Simulation summary

DFT-r2SCAN run on Cu2PtRuO5 (space group P-1) finished: energy above competing phases = 44 meV/atom, states at Fermi level = 0.15 per eV per atom
r²SCAN+rVV10 run on MgAlSb (space group P3m1) finished: energy above competing phases = 60 meV/atom, states at Fermi level = 0.11 per eV per atom
DFT-r2SCAN run on Ir1 Ni1 Pd1 Ru1 Y1 Zn1 (space group Cm) finished: energy above competing phases = 75 meV/atom, cohesive energy = 5.10 eV/atom, states at Fermi level = 0.58 per eV per atom
r²SCAN+rVV10 run on Fe3 Ni3 Sb4 (space group Pm) finished: energy above competing phases = 18 meV/atom, states at Fermi level = 0.49 per eV per atom
r²SCAN+rVV10 run on Ga2 Pd1 Te5 Zn1 (space group P3m1) finished: energy above competing phases = 46 meV/atom, states at Fermi level = 0.20 per eV per atom
DFT-r2SCAN run on Bi1 O5 Sr3 (space group P1) finished: energy above competing phases = 24 meV/atom
DFT-r2SCAN run on Zn3(PO4)2 (space group P-1) finished: energy above competing phases = 14 meV/atom
DFT-r2SCAN run on HfMnNiZn2Ge4 (space group P3m1) finished: energy above competing phases = 42 meV/atom, states at Fermi level = 0.15 per eV per atom
DFT-r2SCAN run on Be1 O1 (space group Fdd2) finished: energy above competing phases = 253 meV/atom
r²SCAN+U run on Ni3 O5 Si1 (space group R-3m) finished: energy above competing phases = 6 meV/atom
DFT-r2SCAN run on H2 Mn1 N6 V11 (space group Pm) finished: energy above competing phases = 44 meV/atom, states at Fermi level = 0.52 per eV per atom
r²SCAN+rVV10 run on Au1 S5 Sb1 Ta1 (space group P-1) finished: energy above competing phases = 63 meV/atom, cohesive energy = 4.32 eV/atom
r²SCAN+U run on Ba6 Hf1 Ni3 O18 Ru1 Sc1 (space group R3m) finished: energy above competing phases = 22 meV/atom
DFT-r2SCAN run on Ca1 La3 Mg5 (space group P4/nmm) finished: energy above competing phases = 10 meV/atom, states at Fermi level = 0.72 per eV per atom
r²SCAN+rVV10 run on Ge1 S7 V2 (space group P1) finished: energy above competing phases = 67 meV/atom, cohesive energy = 4.24 eV/atom
DFT-r2SCAN run on Ga1 Mn2 Ni1 (space group Fm-3m) finished: energy above competing phases = 45 meV/atom, states at Fermi level = 0.51 per eV per atom
DFT-r2SCAN run on Ti5Mn4Al (space group P4/m) finished: energy above competing phases = 38 meV/atom, states at Fermi level = 0.68 per eV per atom
r²SCAN+U run on Gd2MnCrO6 (space group P21/c) finished: energy above competing phases = 23 meV/atom
DFT-r2SCAN run on N5 Nb1 Ni1 Ti2 (space group C2/m) finished: energy above competing phases = 91 meV/atom, states at Fermi level = 0.03 per eV per atom
DFT-r2SCAN run on MgNi4Al6SiO16 (space group I-42d) finished: energy above competing phases = 11 meV/atom
DFT-HSE06 run on Be1 Mg3 O4 (space group Cm) finished: energy above competing phases = 51 meV/atom
r²SCAN+U run on InAl2TiO6 (space group R-3) finished: energy above competing phases = 50 meV/atom
DFT-r2SCAN run on Cs2 O7 Se2 (space group P1) finished: energy above competing phases = 10 meV/atom
r²SCAN+rVV10 run on Bi2 K1 O6 V1 (space group Cc) (remark: with spin-orbit coupling) finished: energy above competing phases = 31 meV/atom